[HSE06 ΔSCF on r2SCAN+rVV10 geometries] hydroxylated (1̄11) face of monoclinic-phase HfO₂ bearing 2.3 terminal and 2.3 bridging OH groups per square nanometer, N atom (in C10H31N5Ta; bonded to H, 2 C and Ta; donating an H bond to O) of reacted Ta(NMe2)5 (turned into C10H31N5Ta (with H from the slab, on Hf and O)), surface coverage 0.76 nm⁻² (remark: not checked against measurements; other products may be lower): N 1s BE shift, ref. N bonded to 2 C and Ta in gaseous Ta(NMe2)5, averaged over 5 such atoms = 1.74 eV
[HSE06 ΔSCF on r2SCAN+rVV10 geometries] OH-terminated α-cristobalite SiO₂(101) bearing 4.9 single Si–OH groups per square nanometer, N atom (in C4H12NOSi; bonded to H, C and Si; accepting an H bond from O, donating an H bond to O) of the adsorbed product of the step O-SiH2(NHtBu)* + OH → O-SiH(NHtBu)(OH)* + H (earlier: SiH2(NHtBu)2 binds at O-H and loses NHtBu as tBuNH2), surface coverage 0.61 nm⁻² (remark: not checked against measurements; the product may have lower forms): core-level N 1s binding-energy shift (relative to N bonded to H, C and Si in gaseous SiH2(NHtBu)2) = 0.49 eV
[HSE06 ΔSCF on r2SCAN+rVV10 geometries] Si(110):H with a single H on every topmost Si atom, N atom (in N2, which has no bond to the surface; bonded to N; one of 2 alike) of reacted N2O (split into N2 (with no bond to the surface) and O (on Si)), surface coverage 0.80 nm⁻² (remark: not checked against measurements; other products may be lower; less sure, as electrons probably drifted into a level that the hole pulls down; a charge-transfer final state, so the main line may lie higher): N 1s core-level shift with respect to N bound to another N in gaseous N₂O = -2.31 eV
[RPBE ΔSCF on r2SCAN+rVV10 geometries] uncovered, distorted (100) face of TaN in its cubic phase, N atom (in C12H30N4W; bonded to 2 C and W) of reacted W(NtBu)2(NMe2)2 (split into C10H24N3W (on N and Ta) and C2H6N (on Ta)), surface coverage 0.65 nm⁻² (remark: not checked against measurements; the thin slab distorts; the surface is metastable, as it has a lower form; the slab is probably too thin, so it may be 0.4 eV off; other products may be lower; the hole is probably overscreened in this small cell): core-level N 1s binding-energy shift (relative to N bonded to 2 C and W in gaseous W(NtBu)2(NMe2)2, after adding the adsorbate-free surface's work function) = -1.26 eV
[HSE06 ΔSCF on r2SCAN+rVV10 geometries] bare, unpassivated (1̄11) surface of the monoclinic polymorph of ZrO₂, N atom (bonded to 2 H and N, and to Zr of the surface) of intact adsorbed N2H4, surface coverage 0.75 nm⁻² (remark: not checked against measurements): N 1s XPS chemical shift referenced to the N atom bonded to N and 2 H in the free N₂H₄ molecule = 0.93 eV
[HSE06 ΔSCF on r2SCAN geometries] Si2N2O [Cmc21], P on Si's site next to P on Si's site, charge 0, atom: N with 1 P at 1.53 Å and 1 Si at 1.66 Å, 1.5 Å from the defect (remark: such values missed their lab check): N 1s core-level shift relative to the perfect crystal = -1.37 eV
[HSE06 ΔSCF on r2SCAN geometries] w-AlN, scandium atom occupying an aluminum lattice site complexed with an oxygen atom occupying a nitrogen lattice site, charge +1, atom: N with 3 Al at 1.87 to 1.88 Å and 1 Sc at 2.02 Å, 2.0 Å from the defect (remark: such values missed their lab check): N 1s core-level shift relative to the perfect crystal = 0.17 eV
[PBEsol ΔSCF on r2SCAN+rVV10 geometries] β-Si₃N₄(0001) (6.0 OH/nm², 6.0 NH/nm²), N atom (in C12H33N4Zr; bonded to H, 2 C and Zr; donating an H bond to O) of reacted Zr(NEtMe)4 (turned into C12H33N4Zr (with H from the slab, on O)), surface coverage 0.67 nm⁻² (remark: not checked against measurements; the surface is metastable, as it has a lower form; other products may be lower): N 1s photoemission binding-energy shift ΔEb from the N site bonded to 2 C and Zr in an isolated TEMAZr molecule = 2.66 eV
[r2SCAN ΔSCF] h-BN [P63/mmc], C on B's site next to a vacancy of N, at the measured lattice, charge 0, atom: N with 1 C at 1.38 Å and 2 B at 1.46 to 1.47 Å, 1.4 Å from the defect (remark: such values missed their lab check): N 1s core-level shift relative to the perfect crystal = 0.70 eV, N 1s BE shift due to initial-state effects, relative to the perfect lattice = 0.95 eV, ΔEB(N 1s) due to final-state effects (vs. the pristine host) = -0.25 eV
[r2SCAN ΔSCF on HSE06 geometries] Si3N4 on Si(001), N atom (bonded to 1 H at 1.03 Å and 3 Si at 1.84 to 1.89 Å; 3.4 Å from the defect's centre; 1.4 Å into the amorphous Si3N4 from the interface) at interstitial H (charge +1; 0.4 Å into the amorphous Si3N4 from the interface) in a stack (remark: atoms' shifts narrowly missed their lab check; one small model of the interface; a bond of the stack has broken): EB(N 1s, with defect) − EB(N 1s, same atom without defect) = 2.25 eV
[HSE06 ΔSCF] coherently strained Al₀.₂₅Ga₀.₇₅N on GaN(0001), N atom (bonded to 4 Ga at 1.86 to 2.01 Å; 3.2 Å from the defect's centre; 4.2 Å into the GaN from the interface at the Ga face (0001) of GaN) at an N vacancy (charge +3; 4.2 Å into the GaN from the interface at the Ga face (0001) of GaN) in a stack (remark: atoms' shifts narrowly missed their lab check; one small model of the interface; the alloy is an ordered stand-in): EB(N 1s, with defect) − EB(N 1s, same atom without defect) = 1.29 eV